formula, system, method, remark, result
M-phase (P21/c) ZrO₂ (-111) film with 5 layers of metal ions and vacuum on both sides, "1×2 in-plane supercell, unpassivated", r2SCAN+rVV10, this method missed its lab check, "interlayer relaxation between cation layers 1 and 2 relative to the bulk (numbered from the surface, averaged over both faces) 0.5 %; interlayer relaxation between cation layers 2 and 3 relative to the bulk (numbered from the surface, averaged over both faces) 0.2 %"
"free-standing HfO₂ slab (parent phase: polar orthorhombic Pca21, orientation: (111), cation layers: 5)", "polar axis along c, 1 H₂O adsorbed on each surface per 45 Å² cell", r2SCAN+rVV10, not checked against measurements, "deviation of the cation interplanar spacing d_1,2 from its bulk value (planes indexed from the surface with positive polarization charge) -1.2 %; deviation of the cation interplanar spacing d_2,3 from its bulk value (planes indexed from the surface with positive polarization charge) 0.9 %; deviation of the cation interplanar spacing d_3,4 from its bulk value (planes indexed from the surface with positive polarization charge) 1.1 %; deviation of the cation interplanar spacing d_4,5 from its bulk value (planes indexed from the surface with positive polarization charge) 0.5 %"
a free-standing (001) film of 3 cation layers cut from polar orthorhombic (Pca21) Hf0.5Zr0.5O2, "polar axis c, Hf and Zr in alternate planes, bare", r2SCAN+rVV10, this method missed its lab check; it may have no barrier to the lower form; only metastable, "deviation of the cation interplanar spacing d_1,2 from its bulk value (planes indexed from the surface with positive polarization charge) -3.2 %; deviation of the cation interplanar spacing d_2,3 from its bulk value (planes indexed from the surface with positive polarization charge) -0.5 %"